Computed values

When 4H-SiC:O (P63mc, [O] = 1.3×10²¹ cm⁻³, 2.78% of C sites) (periodic array of neutral dopants, site beside 4 Si (quasi-cubic), at the undoped r2SCAN lattice, site symmetry m) is calculated with r2SCAN meta-GGA (remark: not checked against measurements; another form is close in energy, and other methods may prefer it), the eigenstrain along the c axis is 0.276 %, the lattice strain perpendicular to the c axis upon cell relaxation is 0.059 %, the linear lattice dilation per unit dopant density is 0.98 Å^3 and the theoretical strain-induced band-gap shift (dopant lattice strain only) is -0.011 eV.

When bulk GaN (P63mc) in which fluorine occupies 2.78% of the nitrogen positions (impurity density 1.2×10²¹ cm⁻³) (periodic array of neutral dopants, at the undoped r2SCAN lattice, site symmetry m) is calculated with r2SCAN meta-GGA (remark: not checked against measurements; another form is close in energy, and other methods may prefer it), the eigenstrain along the c axis is 0.488 %, the lattice strain perpendicular to the c axis upon cell relaxation is 0.047 %, the linear lattice dilation per unit dopant density is 1.59 Å^3 and the theoretical strain-induced band-gap shift (dopant lattice strain only) is -0.054 eV.